{"compound": "MgCu9Sn2", "space_group": "R-3m", "system": "Zn_Cu (site 1 of 3), Zn doping level: 3.7%", "method": "r2SCAN", "near-Fermi-level density of states (DOS, window half-width ≈ 0.4 eV) [states/eV per atom]": 0.315}
{"compound": "Zr6C5", "space_group": "C2/m", "system": "neutral C vacancy (site 3 of 3), 33-atom cell", "method": "HSE06", "near-Fermi-level density of states (DOS, window half-width ≈ 0.4 eV) [states/eV per atom]": 0.249}
{"compound": "Sr2PdCu4Sb3", "space_group": "P-4m2", "system": "neutral Ar interstitial, 30-atom cell", "method": "HSE12", "near-Fermi-level density of states (DOS, window half-width ≈ 0.4 eV) [states/eV per atom]": 0.171}
{"compound": "Ca2Ir3Si", "space_group": "R-3m", "system": "As_Si, substituted fraction x = 1/4", "method": "rev-vdW-DF2", "near-Fermi-level density of states (DOS, window half-width ≈ 0.4 eV) [states/eV per atom]": 0.661}
{"compound": "NbNi2Al", "space_group": "P63/mmc", "system": "neutral Ni_Nb, calculated in a cell of 32 atoms", "method": "PBEsol", "near-Fermi-level density of states (DOS, window half-width ≈ 0.4 eV) [states/eV per atom]": 0.647}
{"compound": "Cr6N2AsP", "space_group": "I-42m", "method": "r2SCAN", "near-Fermi-level density of states (DOS, window half-width ≈ 0.4 eV) [states/eV per atom]": 0.715, "spin polarization near EF [%]": -2.94, "largest single-site spin moment (m_max) [μB]": 2.224}
{"compound": "orthorhombic LaTiO3", "space_group": "Pnma", "system": "Ag substituting for Ti, 1 in 8", "method": "LDA", "near-Fermi-level density of states (DOS, window half-width ≈ 0.4 eV) [states/eV per atom]": 0.408}
{"compound": "Rh5Co8Ni3", "space_group": "P3m1", "system": "Pt_Co (site 1 of 8), Pt doping level: 12.5%", "method": "BEEF-vdW", "near-Fermi-level density of states (DOS, window half-width ≈ 0.4 eV) [states/eV per atom]": 1.167, "spin polarization near EF [%]": -32.60, "total magnetic moment per cell [μB]": 16.31, "largest single-site spin moment (m_max) [μB]": 1.845}
{"compound": "PbO2 (lead(IV) oxide)", "space_group": "Pnma", "system": "Cd_Pb, substituted fraction x = 1/8", "method": "HSE06", "near-Fermi-level density of states (DOS, window half-width ≈ 0.4 eV) [states/eV per atom]": 0.535}
{"compound": "W5MoAl2", "space_group": "P-4m2", "system": "neutral Vac_Mo, calculated in a cell of 32 atoms", "method": "BEEF-vdW", "near-Fermi-level density of states (DOS, window half-width ≈ 0.4 eV) [states/eV per atom]": 0.479}
{"compound": "ZrNb3V8", "space_group": "P3m1", "system": "neutral Va_Nb (next to 3 Nb, 12 V and 1 Zr), calculated in a cell of 36 atoms", "method": "PBEsol", "near-Fermi-level density of states (DOS, window half-width ≈ 0.4 eV) [states/eV per atom]": 1.256}
{"compound": "Pd5HgSe", "space_group": "P4/mmm", "system": "neutral Pd vacancy (12-fold site), 28-atom cell", "method": "r2SCAN+SOC", "near-Fermi-level density of states (DOS, window half-width ≈ 0.4 eV) [states/eV per atom]": 0.392}
{"compound": "Ba2Sr6Au", "space_group": "Fm-3m", "system": "neutral Ba_i, calculated in a cell of 36 atoms", "method": "r2SCAN+D4", "near-Fermi-level density of states (DOS, window half-width ≈ 0.4 eV) [states/eV per atom]": 1.137}
{"compound": "Hf2Ta2C3", "space_group": "R3m", "system": "neutral Vac_Ta (3-fold site), calculated in a cell of 28 atoms", "method": "r2SCAN", "remark": "doubtful: the average over energy may be far from the value at the Fermi level itself, and can even change the other way", "near-Fermi-level density of states (DOS, window half-width ≈ 0.4 eV) [states/eV per atom]": 0.355}
{"compound": "SrPdSb", "space_group": "I41md", "method": "vdW-DF-cx", "near-Fermi-level density of states (DOS, window half-width ≈ 0.4 eV) [states/eV per atom]": 0.450}
{"compound": "θ-manganese mononitride", "system": "Cu_Mn, substituted fraction x = 1/16", "method": "HSE06", "near-Fermi-level density of states (DOS, window half-width ≈ 0.4 eV) [states/eV per atom]": 0.200, "spin polarization near EF [%]": 3.04, "total magnetic moment per cell [μB]": 5.158, "largest single-site spin moment (m_max) [μB]": 3.702}
{"compound": "Nb3WTe8", "system": "sheet", "method": "r2SCAN", "near-Fermi-level density of states (DOS, window half-width ≈ 0.4 eV) [states/eV per atom]": 0.653}
{"compound": "Ti12AgZn3", "space_group": "P4/mmm", "system": "Li_Zn (site 1 of 2), substituted fraction x = 1/6", "method": "PBEsol", "near-Fermi-level density of states (DOS, window half-width ≈ 0.4 eV) [states/eV per atom]": 1.348}
{"compound": "VSn2TaSe8", "space_group": "P2/m", "system": "Sb_Se (next to 1 Sn and 2 Ta), substituted fraction x = 1/16", "method": "rVV10", "near-Fermi-level density of states (DOS, window half-width ≈ 0.4 eV) [states/eV per atom]": 0.433, "spin polarization near EF [%]": 25.50, "total magnetic moment per cell [μB]": 2.243, "largest single-site spin moment (m_max) [μB]": 1.182}
{"compound": "Sc2SbTe", "space_group": "R-3m", "system": "neutral Te-on-Sc antisite, 28-atom cell", "method": "OFR2", "near-Fermi-level density of states (DOS, window half-width ≈ 0.4 eV) [states/eV per atom]": 0.458}
{"compound": "AgCu3Al6", "space_group": "P3m1", "system": "Pb_Al (site 2 of 6), substituted fraction x = 1/18", "method": "HSE06", "near-Fermi-level density of states (DOS, window half-width ≈ 0.4 eV) [states/eV per atom]": 0.256}
{"compound": "CrZrTaC3", "space_group": "Imm2", "system": "Cl_C (site 3 of 3), substituted fraction x = 1/15", "method": "r2SCAN", "near-Fermi-level density of states (DOS, window half-width ≈ 0.4 eV) [states/eV per atom]": 0.272, "spin polarization near EF [%]": 11.83, "total magnetic moment per cell [μB]": 11.01, "largest single-site spin moment (m_max) [μB]": 2.498}
{"compound": "NbC2 (niobium dicarbide)", "space_group": "P63/mmc", "method": "MS2", "near-Fermi-level density of states (DOS, window half-width ≈ 0.4 eV) [states/eV per atom]": 0.361}
{"compound": "Y3FeAl3Si2", "space_group": "P-62m", "system": "Ga_Si, substituted fraction x = 1/6", "method": "HSE06", "near-Fermi-level density of states (DOS, window half-width ≈ 0.4 eV) [states/eV per atom]": 0.322}
{"compound": "Ti8In2C3N3", "space_group": "P-3m1", "system": "W_Ti (next to 6 C), W doping level: 12.5%", "method": "r2SCAN+SOC", "near-Fermi-level density of states (DOS, window half-width ≈ 0.4 eV) [states/eV per atom]": 0.390}
{"compound": "Y8C4Bi", "space_group": "C2/m", "method": "optB88-vdW", "near-Fermi-level density of states (DOS, window half-width ≈ 0.4 eV) [states/eV per atom]": 0.746}
{"compound": "RuRhAl12", "space_group": "Amm2", "system": "neutral Al vacancy (next to 9 Al and 2 Ru), 28-atom cell", "method": "r2SCAN", "near-Fermi-level density of states (DOS, window half-width ≈ 0.4 eV) [states/eV per atom]": 0.276}
{"compound": "Hf2TiNbSi8", "space_group": "C222", "system": "neutral Nb-on-Hf antisite, 36-atom cell", "method": "HSE06", "near-Fermi-level density of states (DOS, window half-width ≈ 0.4 eV) [states/eV per atom]": 0.195}
{"compound": "Ti5Pt", "space_group": "P2/m", "method": "PBEsol", "near-Fermi-level density of states (DOS, window half-width ≈ 0.4 eV) [states/eV per atom]": 1.335, "Voigt–Reuss–Hill shear modulus [GPa]": 38.24, "Young's modulus (Voigt–Reuss–Hill average) [GPa]": 105.4, "Poisson's ratio (Voigt–Reuss–Hill average)": 0.378, "aggregate compressional wave velocity VP [km s⁻¹]": 5.074, "aggregate shear-wave velocity VS [km s⁻¹]": 2.251}
{"compound": "GeSi4C4Sn", "space_group": "Cm", "system": "Bi_Ge, substituted fraction x = 1/5", "method": "HSE12s", "near-Fermi-level density of states (DOS, window half-width ≈ 0.4 eV) [states/eV per atom]": 0.098}
{"compound": "Sr3Au4Al2", "space_group": "C2/m", "system": "Cu_Au (3-fold site), substituted fraction x = 1/12", "method": "AM05", "near-Fermi-level density of states (DOS, window half-width ≈ 0.4 eV) [states/eV per atom]": 0.534}
{"compound": "Mg2Rh5GaB2", "space_group": "P4/mbm", "system": "Cl substituting for B, 1 in 8", "method": "HSE06", "near-Fermi-level density of states (DOS, window half-width ≈ 0.4 eV) [states/eV per atom]": 0.204}